First-principles data

DFT (r2SCAN) gives an extra Y atom in amorphous Zr2Al2O7 (charge +3, mean over cells' lowest sites) (remark: this method missed its lab check; a learned potential made the glass) a d$_{min}$(Y–X), X = any neighbouring atom of 2.17 angstrom. DD-r2SCAN predicts that Ta at an interstitial site ($\mathrm{Ta_{i}}$) in α-Al$_{2}$O$_{3}$ (lowest formation energy configuration for each q) (remark: not checked against measurements) has a trap level E$_{t}$ − E$_{v}$ (3+/+) of 6.34 eV, a pressure dependence of the (+3/+1) level above E$_{V}$, d(E$_{T}$ − E$_{V}$)/dP of -10 meV/GPa and a pressure coefficient of the energy separation from the (+3/+1) level up to the CBM of 60 meV/GPa. r2SCAN+rVV10 predicts that a shorted capacitor of wurtzite Al0.67Sc0.33N (0001) on Mo(110) and under Ti-ended TiN(111) (8 cation planes thick, ordered alloy with zigzag chains of the rarer cation, bcc Mo and rock-salt TiN strained to fit the film, abrupt single-domain model) (remark: not checked against measurements; the top electrode is strained by up to 5.6%; such voltages were far off in lab checks, mostly with the wrong sign) has a built-in potential difference at zero D field (electron SBH, top minus bottom) of -0.05 V. HSE06 on r2SCAN geometries predicts that an O atom (neighbours Zn at 1.78 Å (which has 3 O), Zn at 1.91 Å (4 O), Zn at 1.91 Å (4 O); 3.05 Å from the defect) at an O vacancy holding one H (charge +1; as H on metal; the missing O was bonded to 1 Ga and 2 Zn; nearest metals Ga at 1.8 Å, Zn at 1.9 Å, Zn at 2.4 Å, Zn at 3.3 Å and Zn at 3.6 Å) in amorphous ternary oxide containing gallium and zinc in a mole ratio of 1 to 5 (remark: such values missed their lab check; a learned potential made the glass) has an oxygen-17 quadrupolar coupling C_Q of 4.02 MHz and a quadrupolar asymmetry parameter η$_{Q}$ of 0.80. DFT-PBEsol gives the band of the C-C stretch of CH3 bonded to C (mixed with the rock of CH3 bonded to C; the higher in wavenumber of 2 such; 2 modes per cell) at the reacting site after the step O-H* + O-Hf(NEtMe)3* → (O)2Hf(NEtMe)2* + HNEtMe (earlier: Hf(NEtMe)4 binds at O-H and loses NEtMe as HNEtMe) on SiO$_{2}$ (amorphous, surface OH: 4.1 nm⁻²) (slab model with a cell area of 1.5 nm²) (remark: not checked against measurements; one small patch, and a learned potential made the glass; the product may have lower forms) an IR intensity per cell from the dynamic dipole normal to the surface of 3.9 km/mol. optB88-vdW//rev-vdW-DF2 gives the reaction H2* → 2 H* on Si-terminated PtSi(011) (axes b < a < c) precovered with 11.4 F per nm² (1.58 nm² cell) (remark: the same calculation in rev-vdW-DF2 missed its lab check on clean surfaces' barriers; the layer has a lower arrangement that the search missed; the surface itself rearranges; counts from the reactant's rearranged layer; the search may have missed a lower arrangement of the layer; may include a further rebuilding of the surface; the layer is metastable) an apparent activation barrier, referenced to the gas-phase reactant of 1.47 eV. optB86b-vdW on r2SCAN geometries predicts that Ge diffusion by exchange with a vacancy in intermetallic RuAl (space group Pm$\bar{3}$m) (starting from Ge_Ru + V_Ru, lowest-energy pair with Ge moved to the Al site) (remark: not checked against measurements; an upper bound; activation energies built on it missed their lab check) has a 3D migration barrier of 2.26 eV and an energy of the highest solute–vacancy exchange transition state above the lowest-energy solute–vacancy pair of 1.62 eV. ωB97M-V//r2SCAN+rVV10 predicts that the reaction Hf(OiPr)3* + F* + iPrOH(g) → Hf(OiPr)4* + HF(g) at a top Hf atom (originally bonded to 6 F; already out on the surface, 6.3 Å from its lattice site) on fluorine-terminated m-HfO$_{2}$($\bar{1}$11) with a F surface density of 18.3 nm⁻² (with surface reconstruction, 1.31 nm² surface cell) (remark: not checked against measurements; includes a rearrangement of the surface; the surface has many rebuilt forms, and lower ones may exist; the surface is metastable, as it has a lower form) has a reaction energy of the ligand's uptake of -0.08 eV. DFT (r2SCAN) predicts that S migration by the interstitial mechanism in Ni3Al (space group Pm-3m) (at the highest saddle for diffusion in three dimensions, S next to 5 Ni and 2 Al, host Ni displaced off the lattice sites) (remark: run without spin, though r2SCAN would give the crystal moments) has a net Bader charge of sulfur of -0.89 e and a Bader atomic volume of sulfur of 13.4 Å3. DFT (r2SCAN) predicts that MgF2 (space group P42/mnm) (rutile-type structure, in shear on (110) along [001], other stresses relaxed) has a Cauchy shear stress τ under 1.4% shear deformation of 0.82 GPa, a Cauchy shear stress τ under 3.5% shear deformation of 2.04 GPa, a Cauchy shear stress τ under 7% shear deformation of 4.04 GPa, a Cauchy shear stress τ under 10.5% shear deformation of 5.97 GPa, a Cauchy shear stress τ under 14% shear deformation of 7.75 GPa and a Cauchy shear stress τ under 17.5% shear deformation of 9.29 GPa. rev-vdW-DF2 predicts that the surface step Rh(CH$_{2}$CHCH$_{2}$)(CO)$_{2}$(ads) → Rh(CH$_{2}$CHCH$_{2}$)(CO)(ads) + CO(ads) on Al/Rh-terminated RhAl(110) with a preadsorbed CH$_{3}$CH(CH$_{2}$)CH$_{3}$ coverage of 2.0 nm⁻² (periodic surface cell of 1.01 square nanometres) (remark: this method missed its lab check on clean surfaces' barriers; the layer rearranges into a higher form than its reference, and a lower one may exist) has a forward barrier E$_{a}$,fwd, referenced to the adsorbed reactant of 0.32 eV, an apparent activation barrier, referenced to the gas-phase reactant of -2.75 eV and a transition-state energy relative to that on the clean surface, both referenced to the gas phase of -0.08 eV. optB88-vdW//rev-vdW-DF2 predicts that Ir(cyclo[CCH2CH2CHCHCH2CH2CH])(MeCp) adsorbed on Ir(111) precovered with 3.7 N per nm² (periodic surface cell of 1.61 square nanometres) (remark: the same calculation in rev-vdW-DF2 missed its lab check on clean surfaces; an adsorbate's ring lies on the surface, and has nearly left its metal) has a formation energy, ΔE$_{form}$, using solid Ir, CH$_{4}$ gas and H$_{2}$ gas as references of 12.03 eV and a shift in adsorption energy vs. the clean surface (positive if weaker) of 0.63 eV. RPBE predicts that Ge (space group P63/mmc) (hexagonal-diamond structure) has a unit-cell parameter a of 4.098 angstrom and a lattice parameter c of 6.754 angstrom. PBEsol on HSE06 geometries predicts that a Rh substitutional on Ga (RhGa) in beta-Ga$_{2}$O$_{3}$ (space group C2/m) (charge +2, spin 1, on the Ga site with 6 O at a mean 2.00 Å, about Cs symmetry, nucleus: Ga with 4 O at 1.81 to 1.91 Å, 3.38 Å from the atom with the most spin, mean of 2 alike) (remark: the isotropic part lacks core polarization) has an isotropic hyperfine parameter a(⁶⁹Ga) of -6.75 MHz and an anisotropic part (A∥ − a$_{iso}$)/2 of the ⁶⁹Ga hyperfine interaction of 1.34 MHz. PBEsol on rescaled r2SCAN geometries predicts that a free-standing 0.37 nm thick (10-10) film of NbSi2 (space group P6222) (5 atomic layers, both faces Si-terminated and cut 0.66 Å above the next Si layer, 300 K, current along [0001]) (remark: not checked against measurements) has a ballistic conductance normalised to width of 1.84 G₀/nm, a specific ballistic conductance G$_{b}$/A of 0.387 ×10¹⁵ S/m², a ballistic conductance per unit area relative to bulk of 1.10 and a conductivity relative to bulk at the same constant relaxation time of 1.23. r2SCAN on HSE06 geometries predicts that a Si substitutional on Zr adjacent to a Mg substitutional on Zr (SiZr–MgZr) in m-ZrO$_{2}$ (charge -1, spin 1/2, about C1 symmetry, nucleus: O with 1 Si at 1.60 Å, 1 Zr at 2.10 Å and 1 Mg at 2.18 Å, 2.7 Å from the atom with the most spin) (remark: this charge is never the stable one; in a test radical the isotropic part was over 25% off the all-electron value) has a ¹⁷O hyperfine coupling (A$_{xx}$ + A$_{yy}$ + A$_{zz}$)/3 of -6.89 MHz and a ¹⁷O anisotropic HFCC A$_{aniso}$ (A∥ = A$_{iso}$ + 2A_aniso) of -6.24 MHz. DFT (r2SCAN) predicts that a Ta substitutional on Sn adjacent to a N substitutional on O (TaSn–NO) in tetragonal rutile SnO$_{2}$ (charge 0, Cs symmetry, atom: the defect's N, with 1 Ta and 2 Sn as neighbours) has a largest principal self-force constant with all other atoms frozen of 37.2 eV/Å², a second-largest eigenvalue of the single-atom Hessian (all other atoms frozen) of 18.9 eV/Å² and a minimum principal value of the onsite force-constant tensor Φ$_{ii}$ (all other atoms clamped) of 6.37 eV/Å². optB88-vdW on rev-vdW-DF2 geometries gives an ordered monolayer of the thiol C11H25NS (R-SH → RS* + ½ H2, R = 11-aminoundecyl) on clean tantalum (110) surface (remark: not checked against measurements; a small difference, which magnifies errors) an incremental reaction energy per added molecule (3.72 → 4.35 nm⁻², negative if exothermic) of -3.7 eV and an incremental reaction energy per added molecule (4.35 → 5.21 nm⁻², negative if exothermic) of -3.4 eV. HSE06 ΔSCF on r2SCAN+rVV10 geometries gives a C atom (in C2H2F3O2; bonded to H, 2 O and C) of reacted CF3COOH (turned into C2H2F3O2 (with H from the slab, on Si)) on Si(111) with a full monolayer of H, one bound to each top Si atom (adsorbed at an areal density of 0.87/nm²) (remark: not checked against measurements; other products may be lower) a C 1s binding energy shift relative to C bonded to 2 O and C in gas-phase CF$_{3}$COOH of -3.31 eV. BEEF-vdW on rev-vdW-DF2 geometries gives an ordered monolayer of the thiol C6H6S (R-SH → RS* + H*, R = phenyl, H* on a surface anion) on unmodified GaN (10$\bar{1}$0) surface (4.06 molecules per square nanometre, with 2 in the computational cell) (remark: not checked against measurements) a grafting energy per molecule from the vapour onto the ungrafted surface (favourable when negative) of -2.63 eV. r2SCAN ΔSCF predicts that an N atom (bonded to 4 Ti at 1.85 to 2.42 Å; 2.2 Å from the defect's centre; 0.4 Å into the electrode from the electrode's outer plane that the polarization points towards) at interstitial O (2.6 Å into the electrode from the electrode's outer plane that the polarization points towards) in a stack of orthorhombic Hf0.5Zr0.5O2 between TiN(111) electrodes (remark: atoms' shifts narrowly missed their lab check; one small model of the interface; a lower structure may be missing; the stack's own moments are left out) has a N 1s core-electron binding energy (CEBE) from the Fermi level, with one-line calibration to experiment of 396.26 eV and a N 1s XPS peak shift on the binding-energy scale, measured from the mean position inside the defect-free electrode of -0.80 eV. r2SCAN ΔSCF predicts that H at an interstitial site adjacent to a C substitutional on As ($\mathrm{H_{i}}$–$\mathrm{C_{As}}$) in cubic BAs (space group F$\bar{4}$3m) (charge 0, atom: As with 4 B at 2.04 to 2.08 Å, 2.7 Å from the defect) (remark: such values missed their lab check; one k-point can split like atoms by about 0.3 eV) has an As 3d core-level shift relative to the perfect crystal of 0.14 eV, an As 3d BE shift due to initial-state effects, relative to the perfect lattice of 0.14 eV and a ΔE$_{B}$(As 3d) due to final-state effects (vs. the pristine host) of 0.00 eV. r2SCAN+rVV10 predicts that HNMe2 adsorbed on zinc-blende ZnS(110), with one H2S for each top Zn, a third of them split into SH and H (coverage 0.82 per nm², intact) (remark: not checked against measurements; the surface is metastable, as it has a lower form; at best metastable, as a reacted form is lower in r2SCAN+rVV10) has an adsorption energy (negative if bound) of -0.45 eV. HISS gives an O vacancy near the interface of monoclinic HfO$_{2}$(001) on amorphous SiO$_{2}$ (2.2 Å into the amorphous SiO2 from interface 1, total charge 0, reaction: among the atoms of Si-Si + HCl, a step that breaks Si-Si and Cl-H and forms Hf-Cl, Hf-O, Si-Cl, Si-O and Si-H) (remark: one path at one site in one model; a more direct path may be much lower; HSE06 and r2SCAN have different tops; r2SCAN's zero-point terms may not suit the hybrids; not checked against measurements) a transition-state energy relative to the isolated neutral site and gas-phase HCl of 1.01 eV.